Calculated properties

[r2SCAN+rVV10] Be2BO3H (space group R-3c), -1.5% biaxial strain in the (0001) plane: average volume per atom = 9.3 Å^3/atom
[HSE06] Ba2SiO4 (space group P21/m), -3.6% biaxial strain in the (100) plane, other dimensions held: calculated minimum vertical band gap = 6.482 eV, average in-plane stress (σxx + σyy)/2 (tensile > 0) = -5.281 GPa
[TASK] B6NAs5 (space group Pmm2): calculated bandgap energy = 0.77 eV
[rev-vdW-DF2] AsH3 (space group Ama2) (remark: doubtful): a-axis length = 6.263 Å, lattice parameter b = 6.147 Å, c lattice constant = 6.458 Å